When BiCaS2F [P4/nmm] is calculated with rev-vdW-DF2, the formation energy is -1.90 eV/atom.
When ordered PtGe0.5Si0.5 [P2_1/m] is calculated with DFT-LDA (remark: doubtful: it includes the strain energy of another functional's geometry), the formation energy is -0.59 eV/atom.
We ran DFT-LDA on As2ScB3N6 [P3m1] (remark: doubtful: it includes the strain energy of another functional's geometry) and found that its formation energy is -0.40 eV/atom.
When PbGe [R-3m] is calculated with rev-vdW-DF2, the formation energy is 0.18 eV/atom.
We ran optB88-vdW on MoTiS4 [Pm] and found that its formation energy is -1.18 eV/atom.
We ran DFT (PBE) on Ge7S2Se5 [C2/m] and found that its formation energy is -0.26 eV/atom.
We ran LAK on KYTi2O6 [Amm2] and found that its formation energy is -3.35 eV/atom.
When HfPbSr2O6 [Fm-3m] is calculated with MS2 (remark: doubtful: it includes the strain energy of another functional's geometry), the formation energy is -2.65 eV/atom.